Simulation summary

r2SCAN+rVV10 predicts that tetragonal ZrO2 (101)/GeSb2Te4 (0001) has a work of separation of 0.37 J/m², a shortest distance across of 2.97 Å and an interface dipole of 0.13 eV. r2SCAN+rVV10 gives Au (100)/ZrSiO4 (110) (remark: this method failed a lab check: work of separation) a work of separation of 0.49 J/m². r2SCAN+rVV10 gives the AlF3 (11−20)/CuAu (101) interface (remark: this method failed a lab check: a work of adhesion's change between two substrates) a work of separation of 0.28 J/m², a work of adhesion (at most twice the metal's surface energy) of 0.28 J/m² and a contact angle of 143 degrees. r2SCAN+rVV10 predicts that TiSi2 (021) [Cmcm]/YRh2 (110) has a work of separation of 4.13 J/m², a shortest distance across of 2.28 Å and a contact potential of 0.64 eV. r2SCAN+rVV10 predicts that Pm (0001)/ZrS2 (0001) (remark: this method failed a lab check: work of separation) has a work of separation of 2.76 J/m². r2SCAN+rVV10 gives R-3m PdCoO2(01-12) on P63/mmc Cr2AlC(10-10) a work of separation of 2.49 J/m², a shortest distance across of 1.89 Å and a contact potential of 0.59 eV. r2SCAN+rVV10 gives the TaC (110)/Li (110) interface a work of separation of 2.85 J/m², a work of adhesion (at most twice the metal's surface energy) of 1.10 J/m², a contact angle of 0 degrees and a spacing of 1.78 Å. r2SCAN+rVV10 gives cubic GaN (110)/Hf2N2S (0001) a work of separation of 1.96 J/m², a shortest distance across of 1.96 Å and an interface dipole of -0.35 eV. r2SCAN+rVV10 gives CaZrO3 (001)/YPtSb (110) a work of separation of 1.11 J/m², a shortest distance across of 2.13 Å and an interface dipole of -0.68 eV. r2SCAN+rVV10 predicts that CdP2 (100)/GeF2 (100) has a work of separation of 0.49 J/m², a shortest distance across of 2.26 Å and an interface dipole of -0.36 eV. r2SCAN+rVV10 predicts that BiOF (001)/HfSe3 (001) has a work of separation of 0.35 J/m², a shortest distance across of 3.34 Å and an interface dipole of 0.29 eV. r2SCAN+rVV10 gives the Nb2O5 (111)/Sr (111) interface (remark: this method failed its lab check) a work of separation of 2.07 J/m², a work of adhesion (at most twice the metal's surface energy) of 0.86 J/m² and a contact angle of 0 degrees. r2SCAN+rVV10 predicts that TiGa3 (001)/BaNb7O9 (001) has a work of separation of 1.57 J/m², a shortest distance across of 2.14 Å and a contact potential of 1.32 eV. r2SCAN+rVV10 predicts that R3m InSe(0001) on Fm-3m YN(100) has a work of separation of 0.49 J/m², a shortest distance across of 3.14 Å and an interface dipole of 0.70 eV. r2SCAN+rVV10 predicts that the Hf-terminated SrHfO3 (010)/Cu (001) interface (remark: this method failed a lab check: a work of adhesion's change between two substrates) has a work of separation of 1.29 J/m², a work of adhesion (at most twice the metal's surface energy) of 1.29 J/m² and a contact angle of 111 degrees. r2SCAN+rVV10 predicts that I4/mmm Sr4As2O(001) on Pbam Pb3O4(100) has a work of separation of 0.90 J/m², a shortest distance across of 2.45 Å and an interface dipole of -0.96 eV. r2SCAN+rVV10 predicts that Pm-3m SrMg(100) on P63mc MoN(10-10) has a work of separation of 2.17 J/m², a shortest distance across of 2.16 Å and a contact potential of -1.06 eV. r2SCAN+rVV10 gives Immm Nb3B4(001) on I4mm BaSrTi2O6(100) [perovskite (110)] (remark: this method failed a lab check: work of separation) a work of separation of 2.42 J/m². r2SCAN+rVV10 predicts that tetragonal MoO2 (001)/GeS (001) (remark: this method failed a lab check: work of separation) has a work of separation of 0.77 J/m². r2SCAN+rVV10 gives Bi2Se3 (0001)/Ag5SbS4 (110) a work of separation of 0.25 J/m², a shortest distance across of 2.80 Å and an interface dipole of -0.06 eV. r2SCAN+rVV10 predicts that Ge2ON2 (110)/Bi2Te3 (0001) has a work of separation of 0.50 J/m², a shortest distance across of 2.70 Å and an interface dipole of 1.34 eV. r2SCAN+rVV10 gives the β-silicon nitride-structured Si3N4 (10−10)/Mo (110) interface (remark: this method failed its lab check) a work of separation of 3.41 J/m², a work of adhesion (at most twice the metal's surface energy) of 3.41 J/m² and a contact angle of 89 degrees. r2SCAN+rVV10 gives Cmc21 BaMgF4(010) on P63/mmc CaIn2P2(10-10) a work of separation of 0.39 J/m², a shortest distance across of 2.29 Å and an interface dipole of -0.69 eV. r2SCAN+rVV10 gives the MoSi2 (001)/Cu (001) interface a work of separation of 3.43 J/m², a work of adhesion (at most twice the metal's surface energy) of 3.43 J/m², a contact angle of 46 degrees and a spacing of 1.56 Å.